Simulation summary

r²SCAN run on triclinic Sn2Zn2Ag4S2Te5I (P1, #1), dopants on nearby sites (remark: doubtful) finished: binding energy E_b of the defect pair (negative for attraction) = -0.546 eV